First-principles data

At the HISS level, a vacancy–H defect pair (V_Si–Hᵢ) in alpha-quartz SiO₂ (total magnetic moment 0 μB for q = -1 and 1 μB for q = -2) (remark: a lower electronic state was found; one charge is never the lowest (negative U); such values missed their lab check) shows an E_rel (q = -1, from the q = -2 geometry) of 3.78 eV.
At the HSE06 level, an interstitial N atom (Nᵢ) in HfZrO₄ (space group Pc, No. 7) (total magnetic moment 0 μB for q = -1 and 1 μB for q = -2) (remark: one charge is never the lowest (negative U); such values missed their lab check) shows an E_rel (q = -1, from the q = -2 geometry) of 2.99 eV, a S_HR in charge state -1, from the geometry of charge state -2 of 48, a 1D effective phonon energy ħΩ, charge -1, -1/-2 CCD of 61 meV and a 1D effective phonon energy ħΩ, charge -2, -1/-2 CCD of 44 meV.
At the r²SCAN level, a Ga interstitial (Gaᵢ) in zinc-blende GaP (space group F-43m, No. 216) (total magnetic moment 0 μB for q = +3 and 1 μB for q = +2) (remark: one charge would lose its carrier to a band; such values missed their lab check) shows an E_rel (q = +3, from the q = +2 geometry) of 0.12 eV, a S_HR in charge state +3, from the geometry of charge state +2 of 3.8, a 1D effective phonon energy ħΩ, charge +3, +3/+2 CCD of 28 meV, an E_rel (q = +2, from the q = +3 geometry) of 0.12 eV, a S_HR in charge state +2, from the geometry of charge state +3 of 3.6 and a 1D effective phonon energy ħΩ, charge +2, +3/+2 CCD of 30 meV.
According to r²SCAN, a N–O defect pair (N_Si–Oᵢ) in diamond cubic Si (space group Fd-3m, No. 227) (total magnetic moment 1 μB for q = 0 and 0 μB for q = -1) (remark: such values missed their lab check) has an E_rel (q = 0, from the q = -1 geometry) of 0.23 eV, a S_HR in charge state 0, from the geometry of charge state -1 of 10, a 1D effective phonon energy ħΩ, charge 0, 0/-1 CCD of 22 meV, an E_rel (q = -1, from the q = 0 geometry) of 0.14 eV, a S_HR in charge state -1, from the geometry of charge state 0 of 7.3 and a 1D effective phonon energy ħΩ, charge -1, 0/-1 CCD of 20 meV.
At the DD-r2SCAN level, a Sc–C defect pair (Sc_Si–Cᵢ) in 4H-SiC (k-type Si site, M = 1 μB (q = 0), M = 0 μB (q = -1), metastable structure at q = -1) (remark: such values missed their lab check) shows an E_rel (q = 0, from the q = -1 geometry) of 0.58 eV, a S_HR in charge state 0, from the geometry of charge state -1 of 9.3, a 1D effective phonon energy ħΩ, charge 0, 0/-1 CCD of 58 meV, an E_rel (q = -1, from the q = 0 geometry) of 0.58 eV, a S_HR in charge state -1, from the geometry of charge state 0 of 8.8 and a 1D effective phonon energy ħΩ, charge -1, 0/-1 CCD of 61 meV.
According to HISS, a vacancy of Y in cubic Y2O3 (space group Ia-3) (on the Y site with 6 O neighbours at a mean 2.28 Å, net spin 2 μB at charge +1 and 1 μB at charge 0) (remark: such values missed their lab check) has an E_rel (q = +1, from the q = 0 geometry) of 1.37 eV, a S_HR in charge state +1, from the geometry of charge state 0 of 36, a 1D effective phonon energy ħΩ, charge +1, +1/0 CCD of 34 meV, an E_rel (q = 0, from the q = +1 geometry) of 1.43 eV, a S_HR in charge state 0, from the geometry of charge state +1 of 35 and a 1D effective phonon energy ħΩ, charge 0, +1/0 CCD of 37 meV.
At the HSE06 level, a H–O defect pair (Hᵢ–Oᵢ) in zinc-blende SiGe (atomically ordered alloy, net magnetization 0 μB/cell (q = +1), 1 μB/cell (q = 0), metastable structure at q = 0) (remark: one charge is never the lowest (negative U); one charge would lose its carrier to a band; depends on the cell's size; such values missed their lab check) shows an E_rel (q = +1, from the q = 0 geometry) of 0.03 eV, a S_HR in charge state +1, from the geometry of charge state 0 of 1.4, a 1D effective phonon energy ħΩ, charge +1, +1/0 CCD of 18 meV, an E_rel (q = 0, from the q = +1 geometry) of 0.01 eV, a S_HR in charge state 0, from the geometry of charge state +1 of 1.2 and a 1D effective phonon energy ħΩ, charge 0, +1/0 CCD of 13 meV.
At the HISS level, a Ge-on-Hf substitution (Ge_Hf) in hafnon (HfSiO₄) (total magnetic moment 1 μB for q = -1 and 0 μB for q = -2) (remark: one charge is never the lowest (negative U); such values missed their lab check) shows an E_rel (q = -1, from the q = -2 geometry) of 1.46 eV, a S_HR in charge state -1, from the geometry of charge state -2 of 37, a 1D effective phonon energy ħΩ, charge -1, -1/-2 CCD of 34 meV, an E_rel (q = -2, from the q = -1 geometry) of 1.74 eV, a S_HR in charge state -2, from the geometry of charge state -1 of 55 and a 1D effective phonon energy ħΩ, charge -2, -1/-2 CCD of 27 meV.
According to HSE06, a Mg-on-Al substitution (Mg_Al) in wurtzite AlN (total magnetic moment 1 μB for q = 0 and 0 μB for q = -1) (remark: from an extrapolated curve; such values missed their lab check) has an E_rel (q = 0, from the q = -1 geometry) of 0.60 eV and a S_HR in charge state 0, from the geometry of charge state -1 of 9.4.
According to HSE06, a Mg–vacancy defect pair (Mg_In–V_In) in bixbyite In₂O₃ (In sites: CN = 6 to O, d_avg = 2.18 Å, and CN = 6 to O, d_avg = 2.19 Å, M = 2 μB (q = 0), 1 μB (q = -1)) (remark: from an extrapolated curve; such values missed their lab check) has an E_rel (q = -1, from the q = 0 geometry) of 1.88 eV.
At the HSE06 level, a vacancy on the Ge sublattice (V_Ge) in α-quartz GeO₂ (spin state with total moment 0 μB for defect charge -2 and 1 μB for defect charge -3, metastable form of the defect at charge -2) (remark: a lower electronic state was found; one charge is never the lowest (negative U); an unsure charge correction; from an extrapolated curve; such values missed their lab check) shows an E_rel (q = -3, from the q = -2 geometry) of 3.57 eV.
At the DD-r2SCAN level, a Pd-on-In substitution (Pd_In) in cubic InP (space group F-43m, No. 216) (total magnetic moment 2 μB for q = -1 and 1 μB for q = -2) (remark: the spin is unsure; such values missed their lab check) shows an E_rel (q = -1, from the q = -2 geometry) of 0.17 eV, a S_HR in charge state -1, from the geometry of charge state -2 of 13, a 1D effective phonon energy ħΩ, charge -1, -1/-2 CCD of 12 meV, an E_rel (q = -2, from the q = -1 geometry) of 0.16 eV, a S_HR in charge state -2, from the geometry of charge state -1 of 12 and a 1D effective phonon energy ħΩ, charge -2, -1/-2 CCD of 12 meV.
At the DD-r2SCAN level, Sr on La's site in rhombohedral LaAlO3 (space group R-3c) (net spin 1 μB at charge 0 and 0 μB at charge -1) (remark: from an extrapolated curve; such values missed their lab check) shows an E_rel (q = 0, from the q = -1 geometry) of 0.88 eV and a S_HR in charge state 0, from the geometry of charge state -1 of 24.
At the r²SCAN level, an interstitial H atom (Hᵢ) in ZrSiO₄ (space group I4₁/amd, No. 141) (spin state with total moment 1 μB for defect charge 0 and 0 μB for defect charge -1, metastable form of the defect at charge 0) (remark: one charge is never the lowest (negative U); such values missed their lab check) shows an E_rel (q = 0, from the q = -1 geometry) of 1.75 eV and an E_rel (q = -1, from the q = 0 geometry) of 2.23 eV.
According to DD-r2SCAN, an Y-on-Ca substitution (Y_Ca) in alpha-CaF₂ (spin state with total moment 1 μB for defect charge 0 and 0 μB for defect charge -1, metastable form of the defect at charge -1) (remark: one charge is never the lowest (negative U); from an extrapolated curve; such values missed their lab check) has an E_rel (q = -1, from the q = 0 geometry) of 1.44 eV and a S_HR in charge state -1, from the geometry of charge state 0 of 33.
At the DD-r2SCAN level, Y on Al's site next to a vacancy of O in α-Al2O3 (space group R-3c) (net spin 0 μB at charge +2 and 1 μB at charge +1, in a metastable form at charge +2) (remark: such values missed their lab check) shows an E_rel (q = +2, from the q = +1 geometry) of 1.46 eV, a S_HR in charge state +2, from the geometry of charge state +1 of 22, a 1D effective phonon energy ħΩ, charge +2, +2/+1 CCD of 57 meV, an E_rel (q = +1, from the q = +2 geometry) of 1.44 eV, a S_HR in charge state +1, from the geometry of charge state +2 of 22 and a 1D effective phonon energy ħΩ, charge +1, +2/+1 CCD of 58 meV.
According to HISS, a Ti–Li defect pair (Ti_Hf–Liᵢ) in m-HfO₂ (total magnetic moment 1 μB for q = 0 and 2 μB for q = -1) (remark: such values missed their lab check) has an E_rel (q = 0, from the q = -1 geometry) of 1.05 eV, a S_HR in charge state 0, from the geometry of charge state -1 of 18, a 1D effective phonon energy ħΩ, charge 0, 0/-1 CCD of 52 meV, an E_rel (q = -1, from the q = 0 geometry) of 1.03 eV, a S_HR in charge state -1, from the geometry of charge state 0 of 19 and a 1D effective phonon energy ħΩ, charge -1, 0/-1 CCD of 49 meV.
According to r2SCAN+rVV10 with HSE06 band edges, a Ti-on-Cd substitution (Ti_Cd) in cubic CdTe (remark: unreliable, as a larger cell changes the relaxation energy greatly; this method missed its lab check on levels) has a lattice reorganization energy λ (h⁺ capture, initial q = 0) of 0.21 eV and an avg. phonon energy (h⁺ capture at q = 0) of 17 meV.
According to HSE06, Hf on In's site next to a vacancy of Ga in InGaZnO4 (space group P2/m) (with its cations ordered, on the In site with 6 O neighbours at a mean 2.19 Å, net spin 1 μB at charge +1 and 2 μB at charge 0, in a metastable form at charge +1) (remark: may be a broken-symmetry spin state; one charge is never the lowest (negative U); from an extrapolated curve; such values missed their lab check) has an E_rel (q = +1, from the q = 0 geometry) of 0.80 eV and a S_HR in charge state +1, from the geometry of charge state 0 of 26.
At the HSE06 level, Mo on Ti's site in tetragonal SrTiO3 (space group I4/mcm) (net spin 0 μB at charge +2 and 1 μB at charge +1) (remark: depends on the cell's size; may include a distortion of the host itself; such values missed their lab check) shows an E_rel (q = +2, from the q = +1 geometry) of 0.99 eV, a S_HR in charge state +2, from the geometry of charge state +1 of 19, a 1D effective phonon energy ħΩ, charge +2, +2/+1 CCD of 44 meV, an E_rel (q = +1, from the q = +2 geometry) of 0.93 eV, a S_HR in charge state +1, from the geometry of charge state +2 of 17 and a 1D effective phonon energy ħΩ, charge +1, +2/+1 CCD of 46 meV.
According to HISS, an O–vacancy defect pair (O_As–V_As) in zinc-blende GaAs (space group F-43m, No. 216) (total magnetic moment 0 μB for q = 0 and 1 μB for q = -1) (remark: one charge is never the lowest (negative U); the same atoms are lower as another defect; such values missed their lab check) has an E_rel (q = 0, from the q = -1 geometry) of 0.41 eV, a S_HR in charge state 0, from the geometry of charge state -1 of 31, a 1D effective phonon energy ħΩ, charge 0, 0/-1 CCD of 13 meV, an E_rel (q = -1, from the q = 0 geometry) of 0.39 eV, a S_HR in charge state -1, from the geometry of charge state 0 of 27 and a 1D effective phonon energy ħΩ, charge -1, 0/-1 CCD of 14 meV.
At the DD-r2SCAN level, a Mg-on-Sn substitution (Mg_Sn) in rutile SnO₂ (total magnetic moment 3 μB for q = +1 and 2 μB for q = 0) (remark: the same atoms are lower as another defect; the spin is unsure; from an extrapolated curve; such values missed their lab check) shows an E_rel (q = +1, from the q = 0 geometry) of 1.22 eV and a S_HR in charge state +1, from the geometry of charge state 0 of 33.
At the DD-r2SCAN level, a P–Sb defect pair (P_Ge–Sb_Ge) in Ge-I (total magnetic moment 1 μB for q = +1 and 0 μB for q = 0) (remark: one charge is never the lowest (negative U); it has rearranged away from the named sites; the pair isn't bound at some charges; from an extrapolated curve; such values missed their lab check) shows an E_rel (q = +1, from the q = 0 geometry) of 0.70 eV and an E_rel (q = 0, from the q = +1 geometry) of 0.40 eV.
At the HSE06 level, Al on Si's site next to C on Si's site in beta-Si3N4 (space group P63/m) (net spin 1 μB at charge 0 and 0 μB at charge -1, in a metastable form at charge 0) (remark: from an extrapolated curve; such values missed their lab check) shows an E_rel (q = 0, from the q = -1 geometry) of 0.74 eV and a S_HR in charge state 0, from the geometry of charge state -1 of 10.
At the HSE06 level, Cd on C's site in C (space group Fd-3m) (net spin 2 μB at charge 0 and 1 μB at charge -1) (remark: such values missed their lab check) shows an E_rel (q = 0, from the q = -1 geometry) of 0.12 eV, a S_HR in charge state 0, from the geometry of charge state -1 of 2.4, a 1D effective phonon energy ħΩ, charge 0, 0/-1 CCD of 49 meV, an E_rel (q = -1, from the q = 0 geometry) of 0.12 eV, a S_HR in charge state -1, from the geometry of charge state 0 of 2.3 and a 1D effective phonon energy ħΩ, charge -1, 0/-1 CCD of 51 meV.
According to DD-r2SCAN, a C–vacancy defect pair (C_O–V_O) in beta-Ga₂O₃ (first O site 3-coordinate by Ga, mean 1.91 Å, second O site 4-coordinate by Ga, mean 2.01 Å, spin-only moments 1 μB (charge -1) and 0 μB (charge -2), charge -2 in a higher-lying local minimum) (remark: one charge is never the lowest (negative U); such values missed their lab check) has an E_rel (q = -1, from the q = -2 geometry) of 1.17 eV, a S_HR in charge state -1, from the geometry of charge state -2 of 35, a 1D effective phonon energy ħΩ, charge -1, -1/-2 CCD of 28 meV, an E_rel (q = -2, from the q = -1 geometry) of 1.10 eV, a S_HR in charge state -2, from the geometry of charge state -1 of 33 and a 1D effective phonon energy ħΩ, charge -2, -1/-2 CCD of 27 meV.
At the HSE06 level, Fe on La's site in hexagonal La2O3 (space group P-3m1) (net spin 4 μB at charge -1 and 3 μB at charge -2) (remark: it has rearranged away from the named sites; from an extrapolated curve; such values missed their lab check) shows an E_rel (q = -2, from the q = -1 geometry) of 1.51 eV.
At the DD-r2SCAN level, Li on Mg's site in MgO (space group Fm-3m) (net spin 1 μB at charge 0 and 0 μB at charge -1) (remark: from an extrapolated curve; such values missed their lab check) shows an E_rel (q = 0, from the q = -1 geometry) of 1.34 eV and a S_HR in charge state 0, from the geometry of charge state -1 of 20.
At the HSE06 level, a F-on-O substitution (F_O) in cubic Sc₂O₃ (space group Ia-3, No. 206) (total magnetic moment 0 μB for q = +1 and 1 μB for q = 0) (remark: from an extrapolated curve; such values missed their lab check) shows an E_rel (q = 0, from the q = +1 geometry) of 1.17 eV and a S_HR in charge state 0, from the geometry of charge state +1 of 25.
According to HISS, an Ag-on-Zr substitution (Ag_Zr) in monoclinic ZrO₂ (spin state with total moment 1 μB for defect charge +2 and 0 μB for defect charge +1, metastable form of the defect at charge +1) (remark: the same atoms are lower as another defect; such values missed their lab check) has an E_rel (q = +2, from the q = +1 geometry) of 1.25 eV, a S_HR in charge state +2, from the geometry of charge state +1 of 31, a 1D effective phonon energy ħΩ, charge +2, +2/+1 CCD of 36 meV, an E_rel (q = +1, from the q = +2 geometry) of 1.33 eV, a S_HR in charge state +1, from the geometry of charge state +2 of 30 and a 1D effective phonon energy ħΩ, charge +1, +2/+1 CCD of 39 meV.